Calculations on sodium hexafluorostannate(IV) (Na2SnF6) [P42/mnm, tetragonal] with HSE06 yield a computed least direct gap of 7.67 eV, a computed band gap with spin-orbit coupling of 7.67 eV and a computed least direct gap with spin-orbit coupling of 7.67 eV.

Calculations on tavorite lithium manganese hydroxyphosphate with HSE06 yield a computed least direct gap of 2.63 eV.

Calculations on tristrontium tungstate (Sr3WO6) [C2/m, monoclinic] with GW (G₀W₀@r²SCAN) yield a computed least direct gap of 5.18 eV, a quasiparticle weight at valence top of 0.75, a quasiparticle weight at conduction bottom of 0.81, a computed band gap with spin-orbit coupling of 4.94 eV and a computed least direct gap with spin-orbit coupling of 5.15 eV.

Calculations on diboron trioxide-II with HSE06 yield a computed least direct gap of 10.89 eV and a computed band gap with spin-orbit coupling of 10.64 eV. Experimentally, B2O3 (amorphous) has an optical gap of 7.2 eV (UV absorption edge).

Calculations on RbBaCuCl4 [P21/m, monoclinic] with HSE06 yield a computed least direct gap of 4.43 eV and a computed band gap with spin-orbit coupling of 4.37 eV.

With r2SCAN, we obtain for NaAgCuF6 [P42nm] a computed least direct gap of 0.44 eV.

Calculations on TlCrBr2F [P4/mmm, tetragonal] with HSE06 yield a computed least direct gap of 2.71 eV.

Calculations on AsCl3 [P212121] with r²SCAN+rVV10 yield a computed least direct gap of 4.45 eV.